Within HSE06 on r²SCAN geometries, an In atom (neighbours O at 2.06, 2.08 and 2.08 Å; nearest metal Zn at 3.07 Å; 1.89 Å from the defect) with the most spin in its sphere at an O vacancy with one H 3.6 Å away (charge 0; as H on metal; the missing O was bonded to 2 In and 2 Zn; the metals nearest to the vacant site are In at 1.9 Å, In at 2.2 Å, Zn at 2.3 Å, Zn at 2.5 Å and In at 3.5 Å) in amorphous mixed oxide of indium, gallium and zinc in the atomic proportions 1:1:4 (remark: a learned potential made the glass; it may ionize in a larger cell; this form is never the stable one in HSE06) is found to have a local s spin magnetization inside the PAW sphere of 0.090 electrons, a p component of the local spin magnetization in the PAW sphere of 0.070 electrons and a d component of the site-projected spin magnetisation (PAW sphere) of 0.012 electrons.

Within rev-vdW-DF2 on r²SCAN+rVV10 geometries, the reaction Se-Se + H2 → Se-H + H-Se of one molecule with one Se-Se bond in GeSe2 with an amorphous structure (at one typical 2.35 Å bond, attacked Se bonded to 1 Se and 1 Ge, leaving Se bonded to 1 Se and 1 Ge at 94° to the bond) (remark: barely checked against measurements; a learned potential made the glass; other bonds change too; probably about 0.2 eV too low, to judge by coupled cluster on molecules) is found to have a transition-state energy relative to the gas-phase molecule and pristine glass of 1.29 eV and an activation energy Ea from the lowest-energy pre-reaction state at the bond of 1.42 eV.

Within r²SCAN+rVV10, Sc:Hf0.75Zr0.25O2 in the antipolar Pbca phase, 12.5 cation% Sc, with compensating V_O on 3.12% of O sites (σ = 0, single SQS configuration, Hf21Zr7Sc4O62) is found to have an ECN(Sc) of 6.3, a mean bond length at Sc sites of 2.138 Å, an ECN(Hf) of 6.7, a mean bond length at Hf sites of 2.125 Å, an ECN(Zr) of 6.4 and a mean bond length at Zr sites of 2.138 Å.

An O atom (bonded to 1 In and 2 Ga; 3.51 Å from the defect) at interstitial H (charge -1; as a hydroxyl; nearest metals Ga at 2.4 Å, Ga at 2.5 Å, Ga at 2.8 Å, In at 2.9 Å and In at 3.2 Å) in a-InGaO (In:Ga = 1:2) was studied in HSE06 on r²SCAN geometries (remark: such values missed their lab check; a learned potential made the glass; metals trap two of the electrons, and in HSE06 such forms are almost never as stable as charge +1; includes a lasting rearrangement of the glass), where its ¹⁷O NMR quadrupolar coupling parameter C_Q equals 4.70 MHz.

Within DFT-r2SCAN, diamond (space group Fd-3m) doped with 1.56 at.% substitutional arsenic on carbon sites (2.8×10²¹ atoms/cm³) (periodically doped with neutral impurities, r2SCAN cell parameters from before doping, excluding SOC) (remark: not checked against measurements) is found to have an εF − εc for the undoped host with a jellium background at matched electron concentration of 0.421 eV.

B diffusion into the Rh(110) surface (1.6 B atoms/nm², from the lowest-energy site within 2.15 Å below the surface to the lowest-energy site at a depth of 2.15–4.3 Å) was studied in RPBE + harmonic transition-state theory on rescaled rev-vdW-DF2 geometries and vibrations (remark: not checked against measurements; a host atom moved far off its site), where its log10 k (k in s⁻¹) at 200 °C equals -8.0, its log10 k (k in s⁻¹) at 300 °C equals -4.4 and its log10 k (k in s⁻¹) at 400 °C equals -1.9.

A N-on-B antisite paired with B-site Mg in hexagonal BN (at the measured lattice, charge 0, spin 1/2, about C1 symmetry, nucleus: B with 3 N at 1.43 to 1.47 Å, 2.45 Å from the atom with the most spin) was studied in PBEsol on HSE06 geometries, where its isotropic hyperfine parameter a for ¹¹B equals -2.44 MHz, its ¹¹B anisotropic hyperfine constant b (A∥ = a + 2b) equals 0.55 MHz, its e²qQ/h for ¹¹B equals 3.17 MHz and its local spin population from Voronoi analysis equals 0.010 electrons.

An ordered monolayer of the sulfonic acid C10H5F17O3S (R-SO3H → RSO3* + ½ H2, R = 1H,1H,2H,2H-perfluorodecyl) on pristine RuAl(110) (molecular coverage 2.66 nm⁻², 1 per periodic cell) was studied in r²SCAN+rVV10 on rev-vdW-DF2 geometries (remark: not checked against measurements; r2SCAN+rVV10's magnetism here may be an artefact), where its reaction energy per molecule relative to the uncoated surface and gas-phase molecules (negative = favorable) equals -2.61 eV and its bare-substrate work function equals 4.81 eV.

Within optB86b-vdW on r²SCAN geometries, a Re interstitial defect in Ti2AlN (P6_3/mmc, No. 194) (remark: not checked against measurements) is found to have a solution energy of Re relative to bulk Re of 2.73 eV.

the aqueous cleavage of the Zn-Se bond of Zn(OH)(H2O)2-SeH (a cluster model of ZnSe) by OH⁻ (3 further explicit waters, etchant at 1 mol/L, hydrolysis) was studied in ωB97M-V/SMD//B3LYP-D4 (remark: this method missed its lab check; includes the metal's uptake of water; the metal may hold too few waters), where its Gibbs free energy of the reactant complex relative to the separated reactants at 25 °C equals -28.5 kJ mol⁻¹, its free-energy barrier from the separated reactants for Zn–O bond formation and Zn–Se bond cleavage at 25 °C equals 12.5 kJ mol⁻¹ and its ΔGPC relative to isolated reactants (T = 25 °C) equals 4.4 kJ mol⁻¹.

gaseous Sr(C17H29)2(thf) (C17H29 has SMILES CC(C)(C)c1cc(C(C)(C)C)[c-](C(C)(C)C)c1) (from a hypothetical P21/c polymorph, 4 formula units per primitive cell, isotypic with the Ba analogue) was studied in rev-vdW-DF2, where its μ equals 6.00 D, its average Sr–O bond length equals 2.606 Å and its average Sr–C bond length equals 2.857 Å.

Within rev-vdW-DF2//r²SCAN+rVV10, the reaction O-H* + SiH3(NiPr2) → O-SiH3* + HNiPr2 (first ligand exchange) on hydroxylated wurtzite ZnO(10-10), with 3.0 terminal OH, 3.0 bridging OH and 3.0 H2O per nm² (1.34 nm² cell) (remark: not checked against measurements) is found to have an energy of adsorption before reaction, with negative values for bound states of -0.59 eV, a net reaction energy including product desorption, from separated reactants to separated products of -0.04 eV, a reaction energy for the lowest-energy site found, between separated reactants and separated products of -0.68 eV, a reaction energy to the adsorbed product state, referenced to the separated reactants, before desorption of -0.72 eV and an energy required to desorb the gaseous product of 0.67 eV.

A vacancy of O next to a vacancy of O in ZrSiO4 (I41/amd) (charge +1, spin 1/2, about C2v symmetry, nucleus: Zr with 6 O at 2.11 to 2.23 Å, 2.95 Å from the atom with the most spin) was studied in DD-PBE0 on HSE06 geometries, where its local spin population from Voronoi analysis equals 0.147 electrons.

An O atom (bonded to 1 In and 3 Zn; 3.24 Å from the defect) at interstitial H (charge -1; as a hydroxyl; nearest metals In at 2.5 Å, In at 2.6 Å, In at 2.8 Å, In at 2.9 Å and In at 3.3 Å) in a-InZnO (In:Zn = 1:2) was studied in DFT-r2SCAN (remark: such values missed their lab check; a learned potential made the glass; metals trap two of the electrons, and in HSE06 such forms are almost never as stable as charge +1; includes a lasting rearrangement of the glass), where its ¹⁷O NMR quadrupolar coupling parameter C_Q equals -2.98 MHz and its EFG asymmetry parameter η equals 0.87.

Within ωB97M-V/C-PCM//B3LYP-D4, the aqueous SiF3-N(CH3)SiH3 + HF + H3O⁺ reaction (Si–N cleavage, SiCN cluster model) (extra explicit H2O: 3, etchant: 1 mol/L, preassociated, mechanism: associative) (remark: this method missed its lab check) is found to have a Gibbs free energy of the reactant complex relative to the separated reactants at 25 °C of 46.1 kJ mol⁻¹, a Gibbs energy of activation for TS1 measured from the separated reactants (Si-F formation and H transfer, 25 °C) of 62.8 kJ mol⁻¹, a ΔG for forming the first intermediate, an adduct, from the separate reactants at 25 °C of 62.6 kJ mol⁻¹, a ΔG(separated reactants → adduct Int2) at 25 °C of -27.2 kJ mol⁻¹ and a ΔGPC relative to isolated reactants (T = 25 °C) of -77.2 kJ mol⁻¹.

A Zn atom (bonded to 4 O at 1.94 to 2.05 Å) in a-InZnO (In:Zn = 1:5) (defect-free, melt-quenched sample 4) was studied in DFT-r2SCAN (remark: such values missed their lab check; a learned potential made the glass), where its ⁶⁷Zn quadrupole coupling constant (C_Q) equals 15.2 MHz and its EFG asymmetry parameter η equals 0.53.